Calculated properties

BuNH2 adsorbed on Si(100)-(2×1), with one Cl on each dimer atom, molecular adsorption, coverage 0.85 nm⁻² by r²SCAN+rVV10 (remark: not checked against measurements) -> adsorption energy E_ads (negative = exothermic) -0.55 eV
acetylacetone (enol) adsorbed on β-Si3N4(0001) with 6.0 NH2 and 6.0 NH per nm², molecular adsorption, coverage 0.67 nm⁻² by RPA@PBEsol//r²SCAN+rVV10 (remark: not checked against measurements; at best metastable, as a reacted form is lower in r2SCAN+rVV10) -> adsorption energy E_ads (negative = exothermic) -0.39 eV
N₂O on fluorinated m-HfO₂(001) (7.6 bridging F/nm²), molecular adsorption, coverage 0.95 nm⁻² by RPBE-D3//r²SCAN+rVV10 (remark: not checked against measurements; one of several forms of this termination; the surface is metastable, as it has a lower form) -> adsorption energy E_ads (negative = exothermic) -0.30 eV
Cl adatom on Mo(321) already carrying 23.4 B atoms/nm², lateral cell area: 1.11 nm² by RPBE//rev-vdW-DF2 (remark: the same calculation in rev-vdW-DF2 missed its lab check on clean surfaces; the surface itself rearranges; the layer rearranges into a lower form than its reference) -> E_ads (negative if bound) -2.67 eV, ΔΔE_ads vs. clean surface (positive = weaker binding) 1.61 eV
CH2F2 adsorbed on bare NiSi(010), in the setting Pnma, whose b is the shortest axis, coverage 0.89 per nm², intact by r²SCAN+rVV10 (remark: not checked against measurements; the thin slab distorts; the surface is metastable, as it has a lower form; at best metastable, as a reacted form is lower in r2SCAN+rVV10) -> adsorption energy E_ads (negative = exothermic) -0.32 eV
adsorbed BI₃ on bare Cu(111), molecular adsorption, coverage 1.14 nm⁻² by r²SCAN+rVV10 (remark: this method missed its lab check; at best metastable, as a reacted form is lower in r2SCAN+rVV10) -> adsorption energy E_ads (negative = exothermic) -2.43 eV
aniline adsorbed on α-quartz SiO2(0001) with 9.7 geminal silanols per nm², molecular adsorption, coverage 0.70 nm⁻² by r²SCAN+rVV10 (remark: this method missed its lab check) -> adsorption energy E_ads (negative = exothermic) -0.67 eV
GeCl₄ on fluorinated α-Al₂O₃(0001) with 15.3 bridging F/nm², molecular adsorption, coverage 0.73 nm⁻² by RPBE-D3//r²SCAN+rVV10 (remark: not checked against measurements) -> adsorption energy E_ads (negative = exothermic) -0.35 eV
tricarbonyl(1,3-cyclohexadiene)ruthenium adsorbed on bare W(110), molecular adsorption, coverage 0.88 nm⁻² by vdW-DF2 (remark: the same calculation in r2SCAN+rVV10 missed its lab check; at best metastable, as a reacted form is lower in r2SCAN+rVV10) -> adsorption energy E_ads (negative = exothermic) -2.42 eV
CH₃NC(CH₃)NCH₂* on Ru(0001) by r²SCAN+rVV10//rev-vdW-DF2 (remark: the same calculation in rev-vdW-DF2 missed its lab check) -> E_ads (negative if bound) -3.75 eV, energy of formation from CH₄(g), NH₃(g) and H₂(g) 3.17 eV
MeSO3H adsorbed on hydroxylated monoclinic ZrO2(-111), with 4.5 bridging OH per nm², coverage 0.75 per nm², intact by RPBE-D3//r²SCAN+rVV10 (remark: not checked against measurements; at best metastable, as a reacted form is lower in r2SCAN+rVV10; a bond of the surface opens) -> adsorption energy E_ads (negative = exothermic) -1.07 eV
HF on N-precovered Rh(111) (6.0 N/nm²), lateral cell area: 1.01 nm² by RPBE//rev-vdW-DF2 (remark: the same calculation in rev-vdW-DF2 missed its lab check on clean surfaces; the layer rearranges into a lower form than its reference) -> E_ads (negative if bound) 0.02 eV, ΔΔE_ads vs. clean surface (positive = weaker binding) 0.07 eV
OH adsorbed on hydroxylated anatase TiO2(001), with 4.7 terminal OH per nm², coverage 0.78 per nm², intact by RPBE-D3//r²SCAN+rVV10 (remark: not checked against measurements; the real surface's reconstruction is left out) -> adsorption energy E_ads (negative = exothermic) -0.73 eV